Calculated properties

La5RuGa2 (Pbam) by r2SCAN meta-GGA -> unscreened Drude ħω_p 2.12 eV, lowest bare plasma energy over all polarisations 2.06 eV, lowest plasmon energy 11.76 eV, negative of the ratio of the real to the imaginary part of the permittivity at 633 nm 0.06, total solar absorptance of an opaque surface 42 %, luminous transmittance of a 10 nm thick film 22 %
NbIr₅ (Cmmm, No. 65) by r2SCAN meta-GGA -> unscreened Drude ħω_p 5.66 eV, lowest bare plasma energy over all polarisations 4.40 eV, lowest plasmon energy 13.78 eV, negative of the ratio of the real to the imaginary part of the permittivity at 633 nm 0.10, total solar absorptance of an opaque surface 31 %, luminous transmittance of a 10 nm thick film 10 %